DFT results

low-cristobalite SiO₂(101) (single-silanol coverage: 4.9 nm⁻²), band of the antisymmetric N-C stretch of CH3 bonded to N (mixed with the rock of CH3 bonded to N; the higher in wavenumber of 2 such; one mode per cell) at the reacting site after the step O-HfCl3* + Me2NNH2 → O-HfCl2(NHNMe2)* + HCl (earlier: HfCl4 binds at O-H and loses Cl as HCl), cell covering 1.6 square nanometres by rev-vdW-DF2 (remark: such values missed their lab check in r2SCAN+rVV10; the product may have lower forms) -> harmonic vibrational wavenumber ν̃ 1182 cm-1
hydroxylated m-HfO₂(-111) (2.3 terminal OH and 2.3 μ-OH per nm²), band of the symmetric Mo-O stretch of O bonded to Hf and Mo (one mode per cell) at the reacting site before the step O-MoO2Cl* + H2O → O-MoO2(OH)* + HCl (earlier: MoO2Cl2 binds at O-H and loses Cl as HCl), cell covering 1.3 square nanometres by rev-vdW-DF2 (remark: such values missed their lab check in r2SCAN+rVV10) -> harmonic vibrational wavenumber ν̃ 851 cm-1
β-Si3N4(0001) with 6.0 NH2 and 6.0 NH per nm², band of the antisymmetric N-H stretch of weakly hydrogen-bonded NH2 bonded to Si (one mode per cell) at the reacting site after the step N-HfCl3* + N2H4 → N-HfCl2(NHNH2)* + HCl (earlier: HfCl4 binds at N-H and loses Cl as HCl), 1.5 nm² cell by r2SCAN+rVV10 (remark: such values missed their lab check in r2SCAN+rVV10; the product may have lower forms) -> harmonic vibrational wavenumber ν̃ 3604 cm-1, harmonic band position after H → D exchange 2655 cm-1
hexagonal lanthanum oxide (space group P-3m1), Al_La-Hf_La, charge +1, C1 but nearly Cs symmetry, local vibrational mode: the 2nd highest of 5, mainly a stretch of O-Al by r2SCAN (remark: its lab check passed, but had no case like this) -> ω_harm 695 cm-1, harmonic vibrational frequency with ¹⁸O substituted for ¹⁶O at an O site 1.78 Å from the defect Al atom 675 cm-1
pristine Ru(0001) slab, band of the up-and-down vibration of H bonded to three Ru (one mode per cell) at the reacting site after the step SiHMe3 → SiMe3* + H*, cell covering 1.0 square nanometres by rev-vdW-DF2 (remark: such values missed their lab check in r2SCAN+rVV10; the product may have lower forms) -> harmonic vibrational wavenumber ν̃ 1168 cm-1
otherwise H-covered Si(110), band of the Si-H stretch of SiH bonded to Ge and two Si (one mode per cell) at the reacting site after the step Br* + H* → HBr(g) (at two bonded surface atoms (Ge-Br and Ge-H)), 1.3 nm² cell by PBEsol (remark: the product may have lower forms) -> harmonic vibrational wavenumber ν̃ 2061 cm-1
hydroxylated α-Al2O3(0001), with 15.3 bridging OH per nm², band of the O-H stretch of weakly hydrogen-bonded OH bonded to two Al (3 modes per cell) at the reacting site after the step O-H* + HfBr4 → O-HfBr3* + HBr, 1.4 nm² cell by rev-vdW-DF2 (remark: such values missed their lab check in r2SCAN+rVV10; the product may have lower forms) -> intensity-weighted band center in the harmonic approximation 3537 cm-1
amorphous InGaZnO₄ with 6.9 OH/nm², band of the C-H stretch of CH bonded to two C and O (one mode per cell) at the reacting site before the step O-AlMe(OiPr)* + H2O → O-Al(OH)(OiPr)* + CH4 (earlier: AlMe2(OiPr) monomer binds at O-H and loses Me as CH4), cell covering 1.2 square nanometres by rev-vdW-DF2 (remark: such values missed their lab check in r2SCAN+rVV10; one small patch, and a learned potential made the glass) -> harmonic vibrational wavenumber ν̃ 2921 cm-1
magnesium oxide (MgO), B_Mg-B_Mg, charge +2, Ci symmetry, local vibrational mode: the 5th highest of 8, mostly of atoms other than the defect's B and B by r2SCAN (remark: its lab check passed, but had no case like this) -> ω_harm 868 cm-1, harmonic frequency with both ¹¹B atoms of the defect replaced by ¹⁰B 870 cm-1
bare Rh(111), band of the antisymmetric N-H stretch of NH2 bonded to N and Rh (one mode per cell) at the reacting site after the step N2H4 → NHNH2* + H* (N2H4 dissociates at a bond to H), 1.0 nm² cell by PBEsol (remark: such values missed their lab check in r2SCAN+rVV10; the product may have lower forms) -> harmonic vibrational wavenumber ν̃ 3370 cm-1
pristine Mo(110) slab, band of the bend of CH bonded to two C and Ru (mixed with the bend of CH bonded to two C and two Mo; the 6th highest in wavenumber of 6 such; 4 modes per cell) at the reacting site after the step RuCp2 → Ru(C5H5)* + C5H5*, cell covering 1.1 square nanometres by PBEsol (remark: such values missed their lab check in r2SCAN+rVV10; the product may have lower forms) -> intensity-weighted band center in the harmonic approximation 761 cm-1
gallium arsenide (GaAs), C_As-Si_Ga, charge 0, C3v symmetry, local vibrational mode: the 2nd highest of 4, 2-fold degenerate by RPBE at r2SCAN's lattice -> vibrational wavenumber in the harmonic approximation using a cell with 64 sites and a single k point 528 cm-1
Ge(100)-(2×1):H,SH (one of each per dimer, SH at the same end of every dimer in a row), band of the Ge-S stretch of SH bonded to Ge (2 modes per cell) at the reacting site before the step S-H* + MoO2Cl2 → S-MoO2Cl* + HCl, cell covering 1.3 square nanometres by rev-vdW-DF2 -> intensity-weighted band center in the harmonic approximation 360 cm-1
4H-SiC(0001), with one H on each top Si atom, band of the Si-H stretch of SiH bonded to three C (5 modes per cell) at the reacting site before the step Si-H* + Hf(NMe2)4 → Si-Hf(NMe2)3* + HNMe2, 1.0 nm² cell by PBEsol -> intensity-weighted band center in the harmonic approximation 2117 cm-1